Q: What does harmonic transition-state theory on rev-vdW-DF2 give for the reaction SiCl2I2* → SiClI2* + Cl* on Ni-terminated δ-Ni2Si(100) (axes b < a < c) (remark: this method missed its lab check on barriers; a bond is so stretched that an adsorbate may be little more than its pieces; the saddle is mainly another motion than the bond's breaking)?
A: The log10 k_b (s⁻¹ per site, unit coverages) at 300 °C is -3.7.

Task: estimate the harmonic transition-state theory on r2SCAN+rVV10//rev-vdW-DF2 result for the WO2Cl2 + Zn → WO2Cl + ZnCl reaction with all species adsorbed on W(110) (remark: the same calculation in rev-vdW-DF2 missed its lab check on barriers; only an estimate, as no saddle converged).
Answer: log10 k_b (s⁻¹ per site, unit coverages) at 300 °C 7.7

Q: What does harmonic transition-state theory on r2SCAN+rVV10//rev-vdW-DF2 give for the dissociation of adsorbed SiI2OCH3 into adsorbed CH3O and SiI2 on the Si-terminated NbSi2(10-12) surface (remark: the same calculation in rev-vdW-DF2 missed its lab check on barriers; the surface itself rearranges)?
A: The log10 k_b (s⁻¹ per site, unit coverages) at 300 °C is 6.3.

Task: estimate the harmonic transition-state theory on RPBE//rev-vdW-DF2 result for Co(CH2CHCH)(CO)3(a) → Co(CO)3(a) + CH2CHCH(a) on the cobalt (0001) surface (remark: a ligand is bound by another atom than usual; the saddle is mainly another motion than the bond's breaking).
Answer: log10 k_b (s⁻¹ per site, unit coverages) at 300 °C 10.7

Task: estimate the harmonic transition-state theory on RPBE//rev-vdW-DF2 result for the reaction CHOH* → CH* + OH* on Mo/N-terminated β-Mo2N(001) (remark: the saddle has no imaginary mode on a rigid slab).
Answer: log10 k_b (s⁻¹ per site, unit coverages) at 300 °C -3.7

Q: What does harmonic transition-state theory on r2SCAN+rVV10//rev-vdW-DF2 give for the reaction Cu(cyclo[CH2CH2CHCHCH2CHCHCH])* → Cu* + cyclo[CH2CH2CHCHCH2CHCHCH]* on Al-terminated θ-CuAl2(001) (remark: the same calculation in rev-vdW-DF2 missed its lab check on barriers; the surface itself rearranges; the saddle has no imaginary mode on a rigid slab)?
A: The log10 k_b (s⁻¹ per site, unit coverages) at 300 °C is 10.3.

Task: estimate the harmonic transition-state theory on RPBE//rev-vdW-DF2 result for the reaction SiI4* → SiI3* + I* on Si-terminated CoSi2(111).
Answer: log10 k_b (s⁻¹ per site, unit coverages) at 300 °C -0.1 and log10 of the probability of reaction per surface impingement from the gas at 300 °C -10.6

Task: estimate the harmonic transition-state theory on r2SCAN+rVV10//rev-vdW-DF2 result for the reaction TiCl4* + SiH3* → TiCl3* + SiH3Cl* on Si-terminated C49-TiSi2(021) (axes a < c < b) (remark: the same calculation in rev-vdW-DF2 missed its lab check on barriers; the surface itself rearranges; DFT didn't follow the whole path).
Answer: log10 k_b (s⁻¹ per site, unit coverages) at 300 °C 4.9

Task: estimate the harmonic transition-state theory on optB88-vdW//rev-vdW-DF2 result for the surface dissociation step BBB* + * → B2* + B* on Al/Sc-terminated Al3Sc(111) (remark: the same calculation in rev-vdW-DF2 missed its lab check on barriers; the surface itself rearranges; an adsorbed atom has sunk below the surface).
Answer: log10 k_b (s⁻¹ per site, unit coverages) at 300 °C -2.3

Task: estimate the harmonic transition-state theory on rev-vdW-DF2 result for the surface dissociation step AlH2* + * → AlH* + H* on Al/Ir-terminated IrAl(110) (remark: this method missed its lab check on barriers).
Answer: log10 k_b (s⁻¹ per site, unit coverages) at 300 °C 11.2

Task: estimate the harmonic transition-state theory on RPBE//rev-vdW-DF2 result for the reaction Si3H8* → SiH3SiH2* + SiH3* on Si-terminated TiSi(210) (axes b < c < a) (remark: it probably has a faster way to split).
Answer: log10 k_b (s⁻¹ per site, unit coverages) at 300 °C 6.1 and log10 of the probability of reaction per surface impingement from the gas at 300 °C -1.5

Task: estimate the harmonic transition-state theory on optB88-vdW//rev-vdW-DF2 result for the surface dissociation step AlHF* + * → AlF* + H* on Al/Rh-terminated RhAl(110) (remark: the same calculation in rev-vdW-DF2 missed its lab check on barriers).
Answer: log10 k_b (s⁻¹ per site, unit coverages) at 300 °C 11.9

Task: estimate the harmonic transition-state theory on r2SCAN+rVV10//rev-vdW-DF2 result for the reaction COH* → OH* + C* on Si-terminated PtSi(011) (axes b < a < c) (remark: the same calculation in rev-vdW-DF2 missed its lab check on barriers).
Answer: log10 k_b (s⁻¹ per site, unit coverages) at 300 °C -8.7

Task: estimate the harmonic transition-state theory on rev-vdW-DF2 result for the reaction cyclo[CH(SiCl)CHCHCHCH]* → cyclo[CH(Si)CHCHCHCH]* + Cl* on Ni/Si-terminated NiSi(010) (axes b < a < c) (remark: this method missed its lab check on barriers; a lower minimum than the products' lies just after the saddle).
Answer: log10 k_b (s⁻¹ per site, unit coverages) at 300 °C 12.3

Q: What does harmonic transition-state theory on optB88-vdW//rev-vdW-DF2 give for the reaction Rh(Me-amd)(CO)2* → Rh(CH3NC(CH3)NCH2)(CO)2* + H* on Rh(111) (Me-amd: N,N'-dimethylacetamidinate) (remark: the same calculation in rev-vdW-DF2 missed its lab check on barriers; a bond is so stretched that an adsorbate may be little more than its pieces; a ligand is bound by another atom than usual)?
A: The log10 k_b (s⁻¹ per site, unit coverages) at 300 °C is 7.2.

Task: estimate the harmonic transition-state theory on rev-vdW-DF2 result for N2H4* + F* → NH2NH* + HF* on Mo(110) predosed to 10.7 F per nm² (1.12 nm² cell) (remark: this method missed its lab check on clean surfaces' barriers; an adsorbed state may be short-lived; the layer has a lower arrangement that the search missed; the layer rearranges into a higher form than its reference, and a lower one may exist).
Answer: log10 k_b (s⁻¹ per site, unit coverages) at 300 °C 6.2